DFT results

CaF$_2$ [Fm$\bar{3}$m], cleavage along the (111) plane, fluorite lattice, both fracture surfaces ending in F layers, originally 1.57 Å apart / PBEsol on rescaled r2SCAN geometries (remark: not checked against measurements) / Griffith work of fracture after relaxation in a 1×1 in-plane cell (both fracture surfaces together): 0.845 J/m^2 / rigid decohesion energy (sum over both surfaces, no relaxation): 0.849 J/m^2 / ideal cleavage strength (rigid separation, estimated at the opening where the r2SCAN stress peaks): 8.04 GPa
gaseous WCl4 / PW6B95-D3(BJ)//ωB97X-D3(BJ) (remark: the singlet is spin-contaminated, so the true gap may be twice this; strong spin-orbit coupling is left out) / singlet–triplet splitting E(S) − E(T): 30.3 kJ mol⁻¹
a free-standing (001) film of 6 cation layers cut from polar orthorhombic (Pca21) ZrO2, polar axis c, at +1.5% biaxial strain, bare, faces named by its polarization as cut / r2SCAN+rVV10 (remark: not checked against measurements) / energy of the corresponding bulk at the same strain with respect to unstrained monoclinic (P21/c) bulk: 55.2 meV per cation
gaseous AuMe(thf), thf: tetrahydrofuran / PBE0-D3(BJ) / Au-C bond length (central atom to ligand): 1.998 Å / Au-O bond length (central atom to ligand): 2.212 Å / IAO partial charge of the central Au atom: 0.21 e / Q$_{Bader}$ of the central Au: 0.07 e
a-In–Ga–Zn–O with cation ratio In:Ga:Zn = 5:1:3, O atom (of a hydroxyl; neighbours Zn at 2.06 Å (which has 5 O), In at 2.17 Å (6 O), In at 2.39 Å (5 O); H at 1.015 Å; 1.01 Å from the defect) at interstitial H (charge -1; as a hydroxyl; nearest metals Zn at 2.4 Å, In at 2.6 Å, In at 2.7 Å, In at 2.7 Å and In at 2.8 Å) / r2SCAN (remark: not checked against measurements; a learned potential made the glass; it may ionize in a larger cell; metals trap two of the electrons, and in HSE06 such forms are almost never as stable as charge +1; without the cell's charged background, about 0.2 eV higher per unit of positive charge; with the core hole its sign may differ) / initial-state O 1s core-level binding energy shift relative to the O average in the defect-free film: 0.06 eV / initial-state O 1s core-level shift (CLS) from the same atom's binding energy in the pristine structure: 0.64 eV
indium gallium oxide (amorphous, 3 In per 1 Ga), 11 non-hydroxyl O atoms (those within 4 Å of the defect) at interstitial H (charge +1; as a hydroxyl; nearest metals In at 2.7 Å, In at 2.8 Å, In at 2.8 Å, Ga at 3.0 Å and In at 3.2 Å) / r2SCAN (remark: not checked against measurements; a learned potential made the glass; includes a lasting rearrangement of the glass; without the cell's charged background, about 0.2 eV higher per unit of positive charge) / mean initial-state ΔE$_B$(O 1s) relative to the same atoms with no defect: -0.02 eV
SiH$_4$/Si$_{0.5}$Ge$_{0.5}$(100) with OH bonded to the dimer Si and H bonded to the dimer Ge, alternating from side to side along the row, molecularly adsorbed at 0.82 per nm² / rev-vdW-DF2//r2SCAN+rVV10 (remark: not checked against measurements; one random arrangement of the alloy) / adsorption energy, negative when adsorption is favourable: -0.27 eV
Mo(110) surface, no adsorbates or surface termination groups, reaction Co(C5H5)(CO)* → Co(C5H5)* + CO* (further dissociation; following CoCp(CO)2 → Co(C5H5)(CO)* + CO*; the grafted Co is bonded to three Mo of the surface), surface supercell of 1.12 nm² / transition-state theory on RPBE//r2SCAN+rVV10 (remark: not checked against measurements; its electronic state is in doubt) / base-10 logarithm of the barrier-crossing rate constant in s⁻¹ at 100 °C: 10.8 / base-10 logarithm of the barrier-crossing rate constant in s⁻¹ at 200 °C: 11.3 / base-10 logarithm of the barrier-crossing rate constant in s⁻¹ at 300 °C: 11.6 / base-10 logarithm of the barrier-crossing rate constant in s⁻¹ at 400 °C: 11.9